DFT results

We ran SOGGA on CdHg<sub>2</sub>ZnTe<sub>4</sub> (I-4, no. 82) (-1.6% biaxial strain parallel to (001)) and found that its V/N is 31.9 Å³/atom. When Sc5SnS4 (I4/m) is calculated with PET-OMat-S (machine-learned potential), the V/N is 19.4 Å³/atom.